ordered Ba$_{2.5}$Sr$_{2.5}$Mg [C2/m], neutral barium vacancy (next to 4 Ba and 8 Sr), 36-atom cell / r2SCAN meta-GGA / mean outward shift of the defect site's first shell of neighbours -0.056 Å / largest shift of a host atom 0.286 Å
Nb$_3$WMn$_8$ [P3m1], neutral antisite manganese on the niobium sublattice (next to 12 Mn, 3 Nb and 1 W), 36-atom cell / r2SCAN meta-GGA (remark: doubtful) / mean outward shift of the defect site's first shell of neighbours -0.035 Å / largest shift of a host atom 0.051 Å
Ir$_2$ZnGa [P4/mmm], neutral antisite iridium on the zinc sublattice, 32-atom cell / r2SCAN meta-GGA / mean outward shift of the defect site's first shell of neighbours 0.003 Å / largest shift of a host atom 0.019 Å
Ti$_{10}$NiSnSb$_4$ [C2], neutral titanium vacancy (6-fold site), 32-atom cell / r2SCAN meta-GGA / mean outward shift of the defect site's first shell of neighbours -0.118 Å / largest shift of a host atom 0.188 Å
Rb$_2$Si$_2$Se$_5$ [C2/c], neutral selenium vacancy (site 3 of 6), 36-atom cell / r2SCAN meta-GGA / mean outward shift of the defect site's first shell of neighbours -0.407 Å / largest shift of a host atom 1.105 Å
HfSbSe4 [C2/m], neutral Hf vacancy, 36-atom cell / r²SCAN+D3(BJ) / mean outward shift of the defect site's first shell of neighbours 0.052 Å / largest shift of a host atom 0.138 Å
VNi$_6$In [P4/mmm], neutral indium vacancy, 32-atom cell / r2SCAN meta-GGA / mean outward shift of the defect site's first shell of neighbours -0.091 Å / largest shift of a host atom 0.160 Å
TiTaCo$_2$ [P4/mmm], neutral antisite titanium on the tantalum sublattice, 32-atom cell / r2SCAN meta-GGA / mean outward shift of the defect site's first shell of neighbours -0.002 Å / largest shift of a host atom 0.018 Å
Zr$_3$In [I4/mmm], neutral zirconium vacancy (site 1 of 2), 36-atom cell / r2SCAN meta-GGA / mean outward shift of the defect site's first shell of neighbours -0.017 Å / largest shift of a host atom 0.041 Å
BaMg2Ag4 [I4/mmm], neutral Mg-on-Ag antisite, 28-atom cell / r2SCAN meta-GGA / mean outward shift of the defect site's first shell of neighbours 0.025 Å / largest shift of a host atom 0.107 Å
InBiSe$_2$ [R3m], neutral selenium vacancy (site 1 of 2), 28-atom cell / r2SCAN meta-GGA / mean outward shift of the defect site's first shell of neighbours -0.075 Å / largest shift of a host atom 0.182 Å
α-WP$_2$, neutral phosphorus vacancy (6-fold site), 36-atom cell / r2SCAN meta-GGA / mean outward shift of the defect site's first shell of neighbours -0.009 Å / largest shift of a host atom 0.119 Å
SrCu$_2$GeS$_4$ [P3$_2$21], neutral antisite sulfur on the copper sublattice, 24-atom cell / r2SCAN meta-GGA / mean outward shift of the defect site's first shell of neighbours 0.084 Å / largest shift of a host atom 0.738 Å
RuRhZnSn [F-43m], neutral Sn vacancy, 32-atom cell / r2SCAN meta-GGA / mean outward shift of the defect site's first shell of neighbours -0.020 Å / largest shift of a host atom 0.091 Å
MgAu$_6$In [P$\bar{6}$m2], neutral gold vacancy (site 2 of 2), 24-atom cell / r2SCAN meta-GGA / mean outward shift of the defect site's first shell of neighbours -0.054 Å / largest shift of a host atom 0.194 Å
MgRuFeP$_2$ [I$\bar{4}$m2], neutral antisite iron on the magnesium sublattice, 25-atom cell / r2SCAN meta-GGA (remark: doubtful) / mean outward shift of the defect site's first shell of neighbours -0.014 Å / largest shift of a host atom 0.045 Å
BiSbSTe$_2$ [P1], neutral antimony vacancy (3-fold site), 30-atom cell / rev-vdW-DF2 (remark: doubtful: a reported test of magnetic order or of stability may not show what is said of it) / mean outward shift of the defect site's first shell of neighbours 0.463 Å / largest shift of a host atom 0.948 Å
Ba$_5$Ca [Amm2], neutral calcium vacancy, 36-atom cell / r2SCAN meta-GGA / mean outward shift of the defect site's first shell of neighbours 0.015 Å / largest shift of a host atom 0.153 Å
SnPt$_4$Se$_{10}$ [P$\bar{3}$m1], neutral antisite selenium on the platinum sublattice (site 2 of 2), 45-atom cell / r²SCAN+D3(BJ) / mean outward shift of the defect site's first shell of neighbours 0.137 Å / largest shift of a host atom 0.145 Å
CdZn$_2$S$_2$Te [P3m1], neutral cadmium vacancy, 24-atom cell / r2SCAN meta-GGA / mean outward shift of the defect site's first shell of neighbours -0.130 Å / largest shift of a host atom 0.179 Å
ordered Cd$_{0.75}$Zn$_{0.25}$Se$_{0.5}$Te$_{0.5}$ [Pmm2], neutral cadmium vacancy (site 3 of 3), 32-atom cell / HSE06 hybrid DFT / mean outward shift of the defect site's first shell of neighbours -0.383 Å / largest shift of a host atom 0.804 Å
Sr$_2$Rh$_3$Zn [R$\bar{3}$m], neutral rhodium vacancy, 24-atom cell / r2SCAN meta-GGA / mean outward shift of the defect site's first shell of neighbours 0.023 Å / largest shift of a host atom 0.127 Å
W$_2$TiSi$_2$C$_5$ [R3m], neutral antisite tungsten on the silicon sublattice (site 1 of 2), 40-atom cell / r2SCAN meta-GGA / mean outward shift of the defect site's first shell of neighbours 0.077 Å / largest shift of a host atom 0.159 Å
Ca2Cu4AlGe3 [P-4m2], neutral Al-on-Cu antisite (site 3 of 3), 30-atom cell / r2SCAN meta-GGA / mean outward shift of the defect site's first shell of neighbours 0.093 Å / largest shift of a host atom 0.114 Å